First-principles data

Compound & Symmetry & System & Theory & Remark & Result \\
\hline
Hf$_{3}$O$_{8}$Zr & I$\bar{4}$2m & under biaxial strain of -1.2% in the (100) plane & PBE & - & strain-induced change in total energy 4.465 meV/atom; mean in-plane stress (negative in compression) -5.034 GPa \\
cubic AlLaO$_{3}$ & - & under biaxial strain of +0.8% in the (001) plane & r2SCAN+D4 & - & average electron effective mass 0.54 m₀ \\
B$_{2}$NP & P$\bar{6}$m2 & - & MACE-MPA-0+D3(BJ) (machine-learned potential) & doubtful: it relaxed to a cell whose proportions differ from the given one's by over 8% & formation energy from the elements 0.08 eV/atom \\
HfSi$_{2}$Zr & Pmc2$_{1}$ & +3.6% shear, axes [001] and [010] & PBEsol & - & D(E) averaged from about 0.2 eV below to about 0.2 eV above E$_{F}$ 0.258 states/eV per atom \\